C₁₀H₁₆Br₄Se (space group C2/c) was studied in r2SCAN+rVV10, where its principal EFG component Vzz at the Se site equals 35.4 ×10²¹ V/m² and its EFG asymmetry parameter η at the Se site equals 0.89.
Within r2SCAN, Hf₃Au (space group Pm-3n) (remark: metallic, and in good metals electrons carry most of the heat) is found to have a ratio of bulk modulus to shear modulus of 2.04, a longitudinal speed of sound of 3.86 km/s, a transverse sound velocity of 2.10 km/s, an average speed of sound of 2.34 km/s, a ΘD of 256 K and a minimum lattice contribution to the thermal conductivity of 0.61 W m-1 K-1.
Within r2SCAN, PtAuSn₄ (space group P4/mmm) is found to have an average Pt Bader charge of -1.23 e, an average Au Bader charge of -0.97 e and an average Sn Bader charge of 0.55 e.
Within r2SCAN, Pd14SbAs (space group Amm2) is found to have a free-carrier plasma frequency of 3.29 eV, a √⟨v_F²⟩ of 2.72 ×10⁵ m/s, a product of electrical resistivity ρ and carrier mean free path λ of 14.1 ×10⁻¹⁶ Ω m², a ħω_p,min of 3.14 eV, a highest plasma frequency ωp in any direction of 3.46 eV and an electrical resistivity times electron mean free path (ρ·λ) for transport along the best axis of 13.2 ×10⁻¹⁶ Ω m².
Within r2SCAN shifted to the HSE06 gap, KIn(TeO₃)₂ (space group Pnma) is found to have a refractive index in the long-wavelength limit of 1.93, a high-frequency dielectric constant of 3.72, an index of refraction at 589 nm of 1.98, a long-wavelength birefringence of 0.088, a birefringence at 589 nm of 0.101 and an Abbe value of 25.
Within r2SCAN, Zr4Zn2S (space group C2/m) is found to have a S quadrupolar coupling magnitude of 0.854 MHz and a highest ν_NQR(S) of 0.469 MHz.
Within r2SCAN+rVV10, NaInSn₂Br₈ (space group P2/m) is found to have an electron effective mass of 1.50 m0.
LaCeH₂Se₂ (space group P-6m2) was studied in r2SCAN, where its electron effective mass equals 1.40 m0.
Within r2SCAN, Eu₂ScNbO₇ (space group Imma) is found to have a niobium 4d occupation number per atom of 2.5, a VBM-referenced center of mass of the occupied Nb 4d partial DOS of -4.42 eV, an oxygen 2p occupation number per atom of 4.9 and a VBM-referenced center of mass of the occupied O 2p partial DOS of -2.63 eV.
Fe₂Pd₈Zn (space group C2/m) was studied in r2SCAN, where its resistivity–mean free path product along the worst axis equals 18.2 ×10⁻¹⁶ Ω m² and its charge-current spin polarization Pj equals 58 %.
Within r2SCAN+U, Li2AgNpCl8 (space group P-1) is found to have a formation energy of -1.66 eV per atom.
magnesium aluminate spinel was studied in HSE06, where its calculated smallest direct band-gap energy Eg,dir equals 7.19 eV and its calculated band gap in the presence of spin-orbit coupling equals 7.17 eV.